At the transition-state theory on optB88-vdW//r2SCAN+rVV10 (no better than guessing on published processes) level, the initial uptake of (benzene)(1,3-cyclohexadiene)ruthenium after the inhibitor (dimethylamino)trimethylsilane (100 Pa; a layer with a one-molecule gap in each cell wherever it stays) on bare TiN(100) versus amorphous SiO2 with 4.1 OH per nm² (precursor at 10 Pa) (remark: r2SCAN+rVV10 missed its lab check on sticking probabilities; first steps on ideal surfaces, not a film's selectivity; one patch of a glass that a learned potential made; the limits are for a further step that takes 1 s or no time; the slab has a lower form; this approach missed its lab check on selectivity; uptake on SiO2 is rough; uptake on TiN(100) may be too high) shows a lower limit of lg(r_TiN(100)/r_SiO₂) at 150 °C of 11.0, a lower limit of lg(r_TiN(100)/r_SiO₂) at 250 °C of 9.9, an upper limit of the common logarithm of the ratio of the uptake rate on the (100) surface of TiN to that on SiO₂ at 150 °C of 17.2 and an upper limit of the common logarithm of the ratio of the uptake rate on the (100) surface of TiN to that on SiO₂ at 250 °C of 17.6.